Q: What does HSE give for V_O defect in the interface region of a-SiO2 on a-InGaZnO4 (0.1 Å deep in a-SiO2, measured from interface 2) (remark: one site in one model; a metastable level; a nearby site is lower; a lower state of another sort isn't counted; this method missed its lab check)?
A: The transition level above valence band of amorphous InGaZnO4 (+2/+1) is 2.59 eV.

Task: estimate the HSE result for C-on-O substitutional defect near the amorphous HfO2/amorphous InGaZnO4 heterointerface (3.1 Å deep in a-InGaZnO4, measured from interface 1) (remark: one site in one model; a metastable level; the glass itself may hold the carrier; includes a wider rearrangement of the stack; its depth differs with its charge; this method missed its lab check).
Answer: transition level above valence band of amorphous InGaZnO4 (+3/+2) 2.60 eV

Task: estimate the HISS result for N on O's site with added F near the interface of amorphous Al2O3 on amorphous InGaZnO4 (6.5 Å into the amorphous InGaZnO4 from interface 1) (remark: one site in one model; a metastable level in HSE06; the glass itself may hold the carrier; includes a wider rearrangement of the stack; an unsure charge correction; its depth differs with its charge; the same calculation in HSE06 missed its lab check).
Answer: transition level above valence band of amorphous InGaZnO4 (+6/+5) 2.65 eV